DFT results

bare copper(111), reaction [C6H6N]* + Si(NCO)4 → NCO* + [C6H6N]Si(NCO)3 at a full inhibitor layer of aniline (bound by aniline → C6H6N* + ½ H2; 5.4 per nm²), less one molecule per cell,, A = 1.48 nm², P = 10 Pa
functional: transition-state theory on optB88-vdW//r2SCAN+rVV10
remark: not checked against measurements; a higher saddle may lie on the way; a lower path may exist; an inhibitor lifts off the surface, over an unknown barrier; an unconfirmed saddle; its electronic state is in doubt; the true top may be higher; with estimated vibrations
Arrhenius activation energy of the surface reaction starting from the adsorbed state at 250 °C: 1.06 eV
log10 of the rate constant from the adsorbed state in s⁻¹ at 250 °C: 1.6
log10 of the backward rate constant (s⁻¹) at 250 °C: -0.3
log10 of the reactive uptake coefficient at 250 °C: -11.4

bare TiN(100) slab, reaction [C6H13S]* + Mo(CO)6 → [C6H13S]Mo(CO)5* + CO at a full inhibitor layer of hexanethiol (bound by HexSH → C6H13S* + ½ H2; 5.6 per nm²), A = 1.78 nm², P = 10 Pa
functional: transition-state theory on rev-vdW-DF2//r2SCAN+rVV10
remark: not checked against measurements; from a constrained structure, not a true saddle; its electronic state is in doubt; with estimated vibrations
Arrhenius activation energy of the surface reaction starting from the adsorbed state at 250 °C: 6.10 eV
log10 of the rate constant from the adsorbed state in s⁻¹ at 250 °C: -48.2

Cu2O(100) with 5.6 bridging OH per nm² (a model of copper's native oxide), carrying the product of O-H* + CoCp2 → O-Co(C5H5)* + CpH, reaction Co(C5H5)* + H2 → CoH(C5H5)* + H* (with that H on an atom that held the fragment), A = 1.43 nm², P = 10 Pa
functional: transition-state theory on r2SCAN+rVV10
remark: not checked against measurements; a bond of the adsorbed molecule is much longer than in the gas; a spin crossing wasn't calculated; the precursor's own reaction is doubtful
Arrhenius activation energy of the surface reaction starting from the adsorbed state at 250 °C: 0.73 eV
log10(ν / s⁻¹) of the reaction out of the adsorbed state at 250 °C: 13.0
log10 of the rate constant from the adsorbed state in s⁻¹ at 250 °C: 6.0
log10 of forward reaction events per site per second at 250 °C, disregarding the reverse reaction: -5.3

a-HfO₂ (6.7 OH/nm²), reaction [C2H4S2]H* + Hf(NMe2)4 → [C2H4S2]Hf(NMe2)3* + HNMe2 (Hf(NMe2)4 = tetrakis(dimethylamido)hafnium) at a full inhibitor layer of 1,2-ethanedithiol (bound by ethanedithiol + OH* → C2H5S2* + H2O; 3.3 per nm²), A = 1.19 nm², P = 10 Pa
functional: transition-state theory on HSE06-D3(BJ)//r2SCAN+rVV10
remark: not checked against measurements; one patch of a glass that a learned potential made; with estimated vibrations
Arrhenius activation energy of the surface reaction starting from the adsorbed state at 250 °C: 0.31 eV
log10 of the rate constant from the adsorbed state in s⁻¹ at 250 °C: 10.1
log10 of the backward rate constant (s⁻¹) at 250 °C: 7.2
log10 of the reactive uptake coefficient at 250 °C: -2.2

native oxide of molybdenum, modeled as amorphous MoO₃ with 4.1 OH per nm², reaction O-H* + Ru(EtCp)(dmpd) → O-Ru(EtCp)* + Hdmpd (Ru(EtCp)(dmpd) = (2,4-dimethylpentadienyl)(ethylcyclopentadienyl)ruthenium), A = 1.46 nm², P = 10 Pa
functional: transition-state theory on r2SCAN+rVV10
remark: this method missed its lab check on sticking probabilities; an electron probably moves on adsorption; an upper limit; from a constrained structure, not a true saddle; its electronic state is in doubt; one patch of a glass that a learned potential made; the adsorbed molecule is an ion; with estimated vibrations
Arrhenius activation energy of the surface reaction starting from the adsorbed state at 250 °C: 1.16 eV
log10(ν / s⁻¹) of the reaction out of the adsorbed state at 250 °C: 11.8
log10 of the rate constant from the adsorbed state in s⁻¹ at 250 °C: 0.7

amorphous Al₂O₃ (7.2 OH/nm²) after O-H* + RuCp2 → O-Ru(C₅H₅)* + CpH, reaction Ru(C5H5)* + H2 → RuH(C5H5)* + H* (with that H on an atom that held the fragment), A = 1.11 nm², P = 10 Pa
functional: transition-state theory on r2SCAN+rVV10
remark: not checked against measurements; a bond of the adsorbed molecule is much longer than in the gas; one patch of a glass that a learned potential made; the slab has a lower form
Arrhenius activation energy of the surface reaction starting from the adsorbed state at 250 °C: 0.98 eV
log10(ν / s⁻¹) of the reaction out of the adsorbed state at 250 °C: 13.2
log10 of the rate constant from the adsorbed state in s⁻¹ at 250 °C: 3.7
log10 of forward reaction events per site per second at 250 °C, disregarding the reverse reaction: -5.6

Si(100)-(2×1):NH₂,H (one pair per dimer, NH₂ confined to one side of the dimer row), reaction N-H* + HfCl4 → N-HfCl3* + HCl at a full inhibitor layer of butanethiol (bound by BuSH + NH2* → C4H9S* + NH3; 3.4 per nm²), less one molecule per cell,, A = 1.18 nm², P = 10 Pa
functional: transition-state theory on HSE06-D3(BJ)//r2SCAN+rVV10
remark: not checked against measurements; from a constrained structure, not a true saddle; with estimated vibrations
Arrhenius activation energy of the surface reaction starting from the adsorbed state at 250 °C: 1.52 eV
log10 of the rate constant from the adsorbed state in s⁻¹ at 250 °C: -0.4
log10 of the backward rate constant (s⁻¹) at 250 °C: 10.5
log10 of the reactive uptake coefficient at 250 °C: -3.1

a-SiO₂ (4.1 OH/nm²), reaction O-[C3H9Si]* + Ni(dmap)2 → O-Ni(dmap)* + [C3H9Si]dmap (Ni(dmap)2 = bis(1-dimethylamino-2-propoxo)nickel) at a full inhibitor layer of (dimethylamino)trimethylsilane (bound by SiMe3(NMe2) + H* → SiC3H9* + C2H7N; 2.8 per nm²), A = 1.45 nm², P = 10 Pa
functional: transition-state theory on rev-vdW-DF2//r2SCAN+rVV10
remark: not checked against measurements; a higher saddle may lie on the way; crowded by its periodic images; one patch of a glass that a learned potential made; the slab has a lower form; with estimated vibrations
Arrhenius activation energy of the surface reaction starting from the adsorbed state at 250 °C: 2.93 eV
log10 of the rate constant from the adsorbed state in s⁻¹ at 250 °C: -18.4

amorphous TiO2 with 4.1 OH per nm², carrying the product of O-H* + Ru(chd)(CO)3 → O-Ru(CO)3(chd·H)*, reaction Ru(CO)3(chd·H)* + H2 → RuH(CO)3* + chd·H2, A = 1.46 nm², P = 10 Pa
functional: transition-state theory on ωB97M-V//r2SCAN+rVV10
remark: not checked against measurements; one patch of a glass that a learned potential made
Arrhenius activation energy of the surface reaction starting from the adsorbed state at 250 °C: 1.00 eV
log10 of the rate constant from the adsorbed state in s⁻¹ at 250 °C: 2.5
log10 of the backward rate constant (s⁻¹) at 250 °C: 5.1
Arrhenius activation energy for desorption of the gaseous product at 250 °C: 0.86 eV
log10(k_des/s⁻¹) of the gaseous product at 250 °C: 8.5
log10 of the reactive uptake coefficient at 250 °C: -10.9

bare rhodium(111), reaction MoCl5 → MoCl4* + Cl* at a full inhibitor layer of (dimethylamino)trimethylsilane (bound by SiMe3(NMe2) → SiC5H14N* + ½ H2; 2.0 per nm²), A = 0.99 nm², P = 10 Pa
functional: transition-state theory on optB88-vdW//r2SCAN+rVV10
remark: not checked against measurements; an unconfirmed saddle; its electronic state is in doubt; r2SCAN+rVV10's magnetism here may be an artefact; the inhibitors move aside, over an unknown barrier; with estimated vibrations
Arrhenius activation energy of the surface reaction starting from the adsorbed state at 400 °C: 0.44 eV
log10 of the rate constant from the adsorbed state in s⁻¹ at 400 °C: 9.9
log10 of the backward rate constant (s⁻¹) at 400 °C: 12.8
log10 of forward reaction events per site per second at 400 °C, disregarding the reverse reaction: 4.1

bare C54-TiSi2(001), reaction C6H6N* + H2 → aniline + H* at a full inhibitor layer of aniline (bound by aniline → C6H6N* + H*; 4.5 per nm²), 1.57 nm² cell, gas at 10 Pa
functional: transition-state theory on r2SCAN+rVV10
remark: this method missed its lab check on layers' densities and losses; the slab has a lower form
Arrhenius activation energy of the surface reaction starting from the adsorbed state at 250 °C: 0.99 eV
log10(ν / s⁻¹) of the reaction out of the adsorbed state at 250 °C: 12.4
log10 of the rate constant from the adsorbed state in s⁻¹ at 250 °C: 2.9
log10 of the reactive uptake coefficient at 250 °C: -12.0

bare tungsten(110), reaction SiH(NMe2)3 → Si(NMe2)3* + H* (SiH(NMe2)3 = tris(dimethylamino)silane) at a full inhibitor layer of butanethiol (bound by BuSH → C4H9S* + ½ H2; 6.1 per nm²), less one molecule per cell,, A = 1.48 nm², P = 10 Pa
functional: transition-state theory on rev-vdW-DF2//r2SCAN+rVV10
remark: not checked against measurements; from a constrained structure, not a true saddle; the inhibitors move aside, over an unknown barrier; the reference layer relaxed to a lower form; with estimated vibrations
Arrhenius activation energy of the surface reaction starting from the adsorbed state at 250 °C: 4.17 eV
log10 of the rate constant from the adsorbed state in s⁻¹ at 250 °C: -29.9
log10 of the reactive uptake coefficient at 250 °C: -44.5